trigonal Ti3NbGa2N2 (titanium niobium gallium nitride) (P3m1); r2SCAN; unscreened plasma energy of free electrons 3.64 eV; least unscreened plasma energy over polarisations 2.45 eV; lowest plasmon 15.98 eV; sunlight absorbed by an opaque piece 45 %; daylight through a 10 nm film 18 %; width of hyperbolic range 0.00 eV
orthorhombic Y-Pt-In compound Y2PtIn3 (Pmm2); r2SCAN; mean Bader basin volume (Y) 16.9 Å³; mean Bader basin volume (Pt) 28.3 Å³; mean Bader basin volume (In) 27.2 Å³